| Formula | Case | Functional | Remark | Reaction energy (from the separated reactants to the adsorbed products) [eV] | Reaction energy (from the separated reactants to the separated products) [eV] | Desorption energy of the gaseous product [eV] |
|---|---|---|---|---|---|---|
| amorphous SiO2 with 4.1 F per nm² | reaction F* + Hf(MeCp)2Me(OMe) → OMe* + Hf(MeCp)2MeF (Hf(MeCp)2Me(OMe) = methoxo(methyl)bis(methylcyclopentadienyl)hafnium), 1.45 nm² cell | r2SCAN+rVV10 | not checked against measurements; one patch of a glass that a learned potential made; the slab has a lower form | -0.91 | -0.24 | 0.67 |